DFT results

We ran LDA on thortveitite-type Mn2P2O7 (C2/m) and found that its magnetization M is 0.9 Bohr magnetons per atom. We ran r2SCAN on FeNi2Ga (P4/mmm, No. 123) (at 2.5 GPa) and found that its magnetization M is 1.0 Bohr magnetons per atom. As measured, FeNi2Ga (orthorhombic martensite) at ambient pressure has a saturation moment per atom of 0.792 μB (5 K). We ran rVV10 on V3Ru2Fe2 (C2/m, No. 12) (spiral order, spins rotating in 120° steps) and found that its magnetization M is 0.0 Bohr magnetons per atom. We ran PBEsol on Mn3Si (Fm-3m) (+1% biaxial strain in the (001) plane) (remark: doubtful) and found that its magnetization M is 0.3 Bohr magnetons per atom.